Computed values

- Sc4ZrN4 (R-3m): r²SCAN density 4.62 g/cm³, energy above competing phases 47 meV/atom, cohesive energy 6.45 eV/atom, states at Fermi level 0.38 per eV per atom
- CaNiIn4 (Cmcm): r²SCAN density 6.90 g/cm³, energy above competing phases 14 meV/atom, cohesive energy 3.10 eV/atom, states at Fermi level 0.34 per eV per atom
- Sc5SnTe5 (C2/m): r2SCAN+rVV10 density 5.44 g/cm³, energy above competing phases 20 meV/atom, cohesive energy 4.64 eV/atom, states at Fermi level 0.27 per eV per atom
- ZnZrNb2O8 (P2): r2SCAN+rVV10 density 5.64 g/cm³, energy above competing phases 19 meV/atom, cohesive energy 6.62 eV/atom